Computed values

We ran DD-r2SCAN on substitutional Ti on the Al site paired with H at an interstitial site in wurtzite AlN (spin magnetic moments of 0 and 1 μB in charge states +2 and +1, respectively, metastable in charge state +2) (remark: one charge is never the lowest (negative U); the pair isn't bound at some charges; such values missed their lab check) and found that its emission width at 0 K (electron capture at charge +2) is 0.63 eV and its emission width at 0 K (hole capture at charge +1) is 0.61 eV.
When substitutional Sc on the Hf site paired with Cu at an interstitial site in monoclinic HfO2 (space group P2_1/c) (net magnetization 1 μB (q = +1), 0 μB (q = 0)) is calculated with HISS (remark: such values missed their lab check), the emission width at 0 K (electron capture at charge +1) is 0.47 eV.
We ran DD-r2SCAN on substitutional Tc on the Si site in β-Si3N4 (net magnetization 3 μB (q = -4), 2 μB (q = -5)) (remark: one charge is never the lowest (negative U); an unsure charge correction; such values missed their lab check) and found that its emission width at 0 K (electron capture at charge -4) is 0.51 eV and its emission width at 0 K (hole capture at charge -5) is 0.52 eV.
When substitutional Be on the Ga site paired with a Ga vacancy defect in alpha-GaN (net magnetization 2 μB (q = 0), 3 μB (q = -1)) is calculated with DFT-HSE06 (remark: the same atoms are lower as another defect; may be a broken-symmetry spin state; the spin is unsure; such values missed their lab check), the emission width at 0 K (hole capture at charge -1) is 0.39 eV.
When substitutional Ti on the Ga site paired with an O vacancy defect in monoclinic Ga2O3 (6 O around the Ga site (mean 2.00 Å) and 3 Ga around the O site (mean 1.87 Å), M = 1 μ_B for charge +2, 0 μ_B for charge +1, charge +2 in its metastable form) is calculated with DD-r2SCAN (remark: one charge is never the lowest (negative U); the pair isn't bound at some charges; the host also self-traps holes; such values missed their lab check), the emission width at 0 K (hole capture at charge +1) is 0.53 eV.
We ran DFT-r2SCAN on interstitial Mo in zinc-blende GaAs (space group F-43m) (net spin 2 μB at charge +2 and 1 μB at charge +1) (remark: such values missed their lab check) and found that its emission width at 0 K (electron capture at charge +2) is 0.11 eV.
When substitutional Bi on the Y site in cubic Y2O3 (at the Y site with 6 O neighbors (average distance 2.28 Å), spin moment 0 μB in the +2 charge state and 1 μB in the +1 charge state) is calculated with HISS (remark: one charge is never the lowest (negative U); the host also self-traps holes; such values missed their lab check), the emission width at 0 K (hole capture at charge +1) is 0.66 eV.
When a P-vacancy complex in diamond-cubic Ge (space group Fd-3m) (net magnetization 1 μB (q = -2), 0 μB (q = -3)) is calculated with HISS (remark: such values missed their lab check), the emission width at 0 K (hole capture at charge -3) is 0.05 eV.
When substitutional Zn on the Ge site in rutile GeO2 (net magnetization 1 μB (q = -1), 0 μB (q = -2)) is calculated with DFT-r2SCAN (remark: such values missed their lab check), the emission width at 0 K (electron capture at charge -1) is 0.53 eV.
When Fe on Si's site in 3C-SiC (space group F-43m) (net spin 4 μB at charge 0 and 5 μB at charge -1) is calculated with DFT-HSE06 (remark: such values missed their lab check), the emission width at 0 K (electron capture at charge 0) is 0.37 eV and the emission width at 0 K (hole capture at charge -1) is 0.35 eV.
When S on O's site in HfZrO4 (space group Pc) (on the O site with 2 Hf + 2 Zr neighbours at a mean 2.19 Å, net spin 0 μB at charge +6 and 1 μB at charge +5) is calculated with DD-r2SCAN (remark: it has rearranged away from the named sites; one charge is never the lowest (negative U); an unsure charge correction; a lower structure may be missing; the host also self-traps holes; such values missed their lab check), the emission width at 0 K (hole capture at charge +5) is 0.59 eV.
When substitutional La on the Al site paired with an O vacancy defect in corundum (Al2O3) (spin magnetic moments of 0 and 1 μB in charge states +2 and +1, respectively, metastable in charge state +2) is calculated with DD-r2SCAN (remark: such values missed their lab check), the emission width at 0 K (electron capture at charge +2) is 0.70 eV and the emission width at 0 K (hole capture at charge +1) is 0.71 eV.
When substitutional Ru on the Ga site in CuAu-I ordered In0.5Ga0.5As (space group P-4m2) (net magnetization 0 μB (q = +1), 1 μB (q = 0)) is calculated with DD-r2SCAN (remark: such values missed their lab check), the emission width at 0 K (hole capture at charge 0) is 0.12 eV.
When Bi on Si's site next to interstitial N in diamond cubic Si (space group Fd-3m) (net spin 0 μB at charge +2 and 1 μB at charge +1) is calculated with HISS (remark: such values missed their lab check), the emission width at 0 K (electron capture at charge +2) is 0.08 eV.
When substitutional Mn on the Al site in rhombohedral AlLaO3 (net magnetization 3 μB (q = +1), 4 μB (q = 0)) is calculated with DFT-r2SCAN (remark: a lower electronic state was found; such values missed their lab check), the emission width at 0 K (hole capture at charge 0) is 0.54 eV.
When substitutional Ni on the Ti site in rutile TiO2 (space group P4_2/mnm) (net magnetization 1 μB (q = -1), 2 μB (q = -2)) is calculated with DD-r2SCAN (remark: depends on the cell's size; such values missed their lab check), the emission width at 0 K (electron capture at charge -1) is 0.57 eV.
We ran DFT-r2SCAN on substitutional Cr on the Al site in B3 AlAs (net magnetization 2 μB (q = +1), 3 μB (q = 0)) (remark: may be a broken-symmetry spin state; such values missed their lab check) and found that its emission width at 0 K (electron capture at charge +1) is 0.15 eV and its emission width at 0 K (hole capture at charge 0) is 0.14 eV.
We ran DFT-r2SCAN on an O self-interstitial in A-La2O3 (spin magnetic moments of 0 and 1 μB in charge states 0 and -1, respectively, metastable in charge state -1) (remark: one charge is never the lowest (negative U); depends on the cell's size; the host also self-traps holes; such values missed their lab check) and found that its emission width at 0 K (hole capture at charge -1) is 0.46 eV.
When substitutional C on the O site paired with an O vacancy defect in quartz (SiO2) (space group P3_221) (net magnetization 1 μB (q = -1), 0 μB (q = -2)) is calculated with DD-r2SCAN (remark: such values missed their lab check), the emission width at 0 K (hole capture at charge -2) is 0.75 eV.
When substitutional Se on the O site in baddeleyite (ZrO2) (at the O site with 4 Zr neighbors (average distance 2.21 Å), spin moment 1 μB in the +5 charge state and 0 μB in the +4 charge state) is calculated with DD-r2SCAN (remark: it has rearranged away from the named sites; one charge is never the lowest (negative U); an unsure charge correction; such values missed their lab check), the emission width at 0 K (electron capture at charge +5) is 0.52 eV.
We ran HISS on a N vacancy defect in c-BN (net magnetization 1 μB (q = 0), 0 μB (q = -1)) (remark: a lower electronic state was found; such values missed their lab check) and found that its emission width at 0 K (hole capture at charge -1) is 0.92 eV.
We ran HISS on the Al–vacancy pair in cubic diamond (C) (net magnetization 1 μB (q = -2), 0 μB (q = -3)) (remark: an unsure charge correction; such values missed their lab check) and found that its emission width at 0 K (electron capture at charge -2) is 0.35 eV and its emission width at 0 K (hole capture at charge -3) is 0.10 eV.
When substitutional W on the In site paired with a Zn-on-Ga antisite defect in InGaZnO4 (indium gallium zinc oxide) (space group P2/m) (cations ordered, In site, first shell of 6 O with mean distance 2.19 Å, m_tot = 1 μB at q = +1 and 2 μB at q = 0, metastable (not lowest-energy) state at q = +1) is calculated with DD-r2SCAN (remark: such values missed their lab check), the emission width at 0 K (hole capture at charge 0) is 0.50 eV.